Simulation summary

Calculations on iridium replacing cadmium (Ir_Cd) in wurtzite cadmium(II) sulfide (space group P63mc) with r²SCAN+rVV10 yield a net atomic charge of Ir from Bader analysis, defect charge state +3 of 0.68 e, a net atomic charge of Ir from Bader analysis, defect charge state +2 of 0.64 e, a net atomic charge of Ir from Bader analysis, defect charge state +1 of 0.58 e and a net atomic charge of Ir from Bader analysis, defect charge state 0 of 0.49 e.

With r2SCAN, we obtain for iridium replacing indium (Ir_In) in ordered In0.125Al0.875N (space group Cm) (atomically ordered alloy) a net atomic charge of Ir from Bader analysis, defect charge state +2 of 1.28 e, a net atomic charge of Ir from Bader analysis, defect charge state +1 of 1.04 e, a net atomic charge of Ir from Bader analysis, defect charge state 0 of 0.76 e, a net atomic charge of Ir from Bader analysis, defect charge state -1 of 0.44 e and a net atomic charge of Ir from Bader analysis, defect charge state -2 of -0.06 e.